Computed values

Crystal  Case  Method  ²⁷Al C_Q [MHz]  N↑ − N↓ in the atom's Voronoi cell [electrons]
AlN (aluminum nitride)  C_N–Zr_Al pair, charge -1, spin 1/2, about Cs symmetry, nucleus: Al with 1 C at 1.91 Å and 3 N at 1.91 to 1.93 Å, 3.29 Å from the atom with the most spin  PBEsol on HSE06 geometries  -8.56  0.010
alpha-alumina  Ga_Al–Y_Al pair, charge +1, spin 1/2, about C1 symmetry, nucleus: Al with 6 O at 1.80 to 2.02 Å, 2.0 Å from the atom with the most spin  DD-PBE0 on HSE06 geometries  4.78  -0.007